{"formula": "BiSc4Sb3", "sg": "No. 139", "xc": "r2SCAN+rVV10", "cell volume per atom [Å^3/atom]": 26}
{"formula": "BaRhPdAs2", "sg": "I-4m2", "xc": "DFT-r2SCAN", "principal component of the electric field gradient at the arsenic site [×10²¹ V/m²]": -1.80, "As quadrupolar asymmetry parameter η_Q": 0.75, "magnitude of C_Q(As) [MHz]": 13.5, "maximum arsenic nuclear quadrupole resonance (NQR) frequency [MHz]": 7.36}
{"formula": "BiB2O5H", "sg": "No. 144", "xc": "DFT-r2SCAN", "conduction-band density-of-states effective mass [mₑ]": 3.0, "effective density of states at the conduction band edge at 300 K [cm⁻³]": 1.3e+20, "energy difference between the first and second conduction bands [eV]": 0.19, "m_h* [mₑ]": 2.4, "m_h* (DOS) [mₑ]": 5.9, "N_v at 300 K [cm⁻³]": 3.6e+20}
{"formula": "Rb3Ce3HfS8", "sg": "R-3m", "xc": "r2SCAN+rVV10", "average Bader volume of Rb [Å³]": 28.1, "average Bader volume of Ce [Å³]": 20.7, "average Bader volume of Hf [Å³]": 12.7, "average Bader volume of S [Å³]": 33.8}
{"formula": "Ag2LiAsO4", "sg": "No. 82", "xc": "DFT-r2SCAN", "valence-band separation E_v1 − E_v2 [eV]": 0.12}
{"formula": "Pt3Pd4", "sg": "No. 12", "xc": "DFT-r2SCAN", "unscreened Drude plasma frequency ħω_p [eV]": 5.31, "lowest of the three principal unscreened plasma energies [eV]": 4.42, "−Re(ε)/Im(ε) at a wavelength of 633 nm": 0.95, "total solar absorptance of an opaque surface [%]": 22, "luminous transmittance of a 10 nm thick film [%]": 19, "hyperbolic window width [eV]": 0.00}
{"formula": "TlAg2OsCl8", "sg": "P-1", "xc": "r2SCAN+rVV10", "calculated E_g (direct) [eV]": 0.07, "calculated band-gap energy (incl. SOC) [eV]": 0.00}
{"formula": "PtRhMnSc", "sg": "No. 216", "xc": "DFT-r2SCAN", "real relative permittivity (n² − k²) at 633 nm": -4.5, "imaginary relative permittivity (2nk) at 633 nm": 13}
{"formula": "Tl2IBr3", "sg": "Ibam", "xc": "r2SCAN+rVV10", "CBM effective mass [mₑ]": 1.10}
{"formula": "GaZnLaSr", "sg": "No. 216", "xc": "DFT-r2SCAN", "shear modulus of elasticity [GPa]": 26.4, "E-modulus [GPa]": 65.7, "Poisson's ratio": 0.24, "density [g/cm³]": 5.40, "B [GPa]": 42.6, "A^U": 0.17}
{"formula": "Zr3Ag3S8", "sg": "No. 166", "xc": "DFT-r2SCAN", "principal component of the electric field gradient at the zirconium site [×10²¹ V/m²]": 4.61, "Zr quadrupolar asymmetry parameter η_Q": 0.17, "magnitude of C_Q(Zr) [MHz]": 19.6, "maximum zirconium nuclear quadrupole resonance (NQR) frequency [MHz]": 5.85}
{"formula": "BaCdGa4O8", "sg": "Imm2", "xc": "DFT-r2SCAN", "conduction-band density-of-states effective mass [mₑ]": 0.31, "effective density of states at the conduction band edge at 300 K [cm⁻³]": 4.4e+18, "energy difference between the first and second conduction bands [eV]": 3.78, "m_h* [mₑ]": 2.3, "m_h* (DOS) [mₑ]": 4.6, "N_v at 300 K [cm⁻³]": 2.5e+20}
{"formula": "Al2InPt8", "sg": "No. 12", "xc": "DFT-r2SCAN", "imaginary dielectric function ε_2 (interband only) at 3 eV": 12, "imaginary dielectric function ε_2 (interband only) at 5 eV": 6.4}
{"formula": "Zr6Ru5Pt", "sg": "Immm", "xc": "DFT-r2SCAN", "reflectivity (450 nm) [%]": 46, "reflectivity (550 nm) [%]": 46, "reflectivity (633 nm) [%]": 51, "reflectivity (650 nm) [%]": 52}
{"formula": "MgTeO4", "sg": "No. 14", "xc": "DFT-r2SCAN", "Pugh's ductility index (B/G)": 1.53, "longitudinal wave velocity [km/s]": 7.18, "S-wave velocity V_S [km/s]": 4.24, "average elastic wave velocity v_m [km/s]": 4.70, "Debye characteristic temperature [K]": 627, "minimum lattice thermal conductivity κ_min [W/m-K]": 1.7}
{"formula": "Sn3YBa", "sg": "No. 63", "xc": "DFT-r2SCAN", "tin 5p occupation number per atom": 3.1, "tin 5p band centre (filled states only, Fermi level at zero) [eV]": -2.49}
{"formula": "Ga8Ir2Mn", "sg": "No. 12", "xc": "DFT-r2SCAN", "remark": "metallic, and in good metals electrons carry most of the heat", "Pugh's ductility index (B/G)": 1.94, "longitudinal wave velocity [km/s]": 4.26, "S-wave velocity V_S [km/s]": 2.35, "average elastic wave velocity v_m [km/s]": 2.62, "Debye characteristic temperature [K]": 299, "minimum lattice thermal conductivity κ_min [W/m-K]": 0.73}
{"formula": "C15H17ClN2O", "sg": "No. 2", "xc": "r2SCAN+rVV10", "cell volume per atom [Å^3/atom]": 9}
{"formula": "ZnRh6Co", "sg": "No. 12", "xc": "DFT-r2SCAN", "ρλ along the worst axis [×10⁻¹⁶ Ω m²]": 19.7}
{"formula": "Gd3NSe3", "sg": "Pnma", "xc": "DFT-r2SCAN", "cell volume per atom [Å^3/atom]": 24}
{"formula": "Sc2Ba3O6", "sg": "No. 139", "xc": "DFT-HSE06", "calculated VBM–CBM gap [eV]": 3.4}
{"formula": "RbEuPS4", "sg": "P21/m", "xc": "r2SCAN+rVV10", "calculated E_g (direct) [eV]": 0.42}
{"formula": "Rh4Zr3Y2", "sg": "No. 14", "xc": "DFT-r2SCAN", "4d-projected local density of states at the Fermi level per eV per yttrium atom": 0.49, "4d-projected local density of states at the Fermi level per eV per zirconium atom": 0.71, "4d-projected local density of states at the Fermi level per eV per rhodium atom": 0.20}
{"formula": "CuIrNi2", "sg": "No. 65", "xc": "DFT-r2SCAN", "K_0 [GPa]": 239}